amorphous InGaZnO4 (cooled at 3 K/ps), Zn atom (bonded to 4 O; 3.81 Å from the defect) at an O vacancy holding one H (charge +1; as H on metal; the missing O was bonded to 1 In and 2 Ga; nearest metals Ga at 1.5 Å, Ga at 2.0 Å, In at 2.5 Å, In at 3.2 Å and Ga at 3.6 Å) | LAK on r2SCAN geometries (remark: such values missed their lab check; a learned potential made the glass; includes a lasting rearrangement of the glass; the sign means little, as η is near 1) | nuclear quadrupole coupling constant C_Q of ⁶⁷Zn 22.5 MHz